W_1 on Mo(110)
functional: r2SCAN+rVV10
remark: this method missed its lab check on barriers
lowest-barrier direction's hop activation energy: 0.713 eV

a single Si adatom on Cu(100)
functional: DFT (PBEsol)
remark: the same calculation in r2SCAN+rVV10 missed its lab check on barriers
lowest-barrier direction's hop activation energy: 0.948 eV
Ea (exchange mechanism, adatom with surface atom): 0.622 eV

isolated Mo adatom on Ru(0001) whose top layer contains Al at a fraction of 1/4
functional: DFT (PBEsol)
remark: not checked against measurements; the added element's arrangement is assumed
lowest-barrier direction's hop activation energy: 1.426 eV

a single Mo adatom on Co(0001) with a quarter monolayer of N
functional: RPBE
remark: not checked against measurements; the adatom is metastable, as it's lower once it enters or rearranges the surface; it may sink or react before it hops; the added element's arrangement is assumed
lowest-barrier direction's hop activation energy: 0.529 eV

one Ru adatom on O/TiN(111) (θ_O = 1 ML, O on the sites of the next N layer)
functional: rev-vdW-DF2
remark: the same calculation in r2SCAN+rVV10 missed its lab check on barriers; an idealized termination
lowest-barrier direction's hop activation energy: 0.762 eV

adsorbed Co monomer on clean θ-TaN(0001) (Ta-terminated)
functional: rev-vdW-DF2
remark: the same calculation in r2SCAN+rVV10 missed its lab check on barriers; functionals disagree on its spin
lowest-barrier direction's hop activation energy: 0.338 eV

isolated Cu adatom on a pseudomorphic Mo monolayer on Ta(110)
functional: DFT (PBEsol)
remark: not checked against measurements; the added element's arrangement is assumed
lowest-barrier direction's hop activation energy: 0.308 eV

W_1 on clean ZrN(100)
functional: rev-vdW-DF2
remark: the same calculation in r2SCAN+rVV10 missed its lab check on barriers; the program warned about an electronic state
lowest-barrier direction's hop activation energy: 1.592 eV

a single Ru adatom on W(110) with Mg in a quarter of its top layer
functional: r2SCAN+rVV10
remark: not checked against measurements; the added element's arrangement is assumed
lowest-barrier direction's hop activation energy: 2.100 eV
Ea (exchange mechanism, adatom with surface atom): 2.040 eV

a single Ge adatom on graphene
functional: r2SCAN+rVV10
remark: this method missed its lab check on barriers
lowest-barrier direction's hop activation energy: 0.010 eV

individual Cu adatom on top of the second pseudomorphic Cu layer on Rh(111)
functional: DFT (PBEsol)
remark: not checked against measurements; the added element's arrangement is assumed
lowest-barrier direction's hop activation energy: 0.055 eV

a single Pd adatom on bare Si(100), with buckled dimers (p(2×2))
functional: rev-vdW-DF2
remark: the same calculation in r2SCAN+rVV10 missed its lab check on barriers
lowest-barrier direction's hop activation energy: 0.441 eV
surface migration energy by the hopping mechanism, second easiest direction: 0.527 eV

Cu_1 on Nb(110)
functional: r2SCAN+rVV10
remark: this method missed its lab check on barriers
lowest-barrier direction's hop activation energy: 0.256 eV

lone Mo adatom on two epitaxial Pt monolayers strained to the in-plane lattice of the underlying Ir(111)
functional: RPBE
remark: not checked against measurements; functionals disagree on its spin; the added element's arrangement is assumed
lowest-barrier direction's hop activation energy: 0.153 eV

isolated Ru adatom on a pseudomorphic Ag monolayer on Pt(111)
functional: DFT (PBEsol)
remark: not checked against measurements; the added element's arrangement is assumed
lowest-barrier direction's hop activation energy: 0.060 eV

Cu_1 on clean AlN(10-10)
functional: rev-vdW-DF2
remark: the same calculation in r2SCAN+rVV10 missed its lab check on barriers
lowest-barrier direction's hop activation energy: 0.530 eV
surface migration energy by the hopping mechanism, second easiest direction: 0.994 eV